First-principles data

| compound | symmetry | case | functional | result |
|---|---|---|---|---|
| CoPd4Al5 intermetallic | P4/mmm | (1 1 0) slab, 6.3 Å slab | GGA-PBEsol | magnetic moment 0.02 μB per atom |
| Ni5Cu3In4 intermetallic | P3m1 | Pt substituting for Cu (Pt_Cu) (next to 5 In and 9 Ni), 1/9 substitution | GGA-PBEsol | substitution energy -0.51 eV |
| Pd5AuIn3 intermetallic | P6_3/mcm | neutral Au vacancy (V_Au), 36-atom simulation cell | vdW-DF-C09 | density of states within about 0.4 eV of the Fermi level 0.354 states/eV per atom |
| scandium indium oxide (Sc4In2O) | I4/mmm | (0 0 1) slab, 22.6 Å slab | r2SCAN+D3(BJ)-ATM | surface energy 0.92 J/m² |